Simulation summary

Fe₃Ga₂ [R3̄m] by DFT (PBEsol) -> v_t (polycrystal) 1.949 km/s, Debye temperature from elastic constants 279.6 K
Au12ZnCu3 [Im-3m] by PET-OMat-S (machine-learned potential) -> v_t (polycrystal) 1.172 km/s, Debye temperature from elastic constants 155.2 K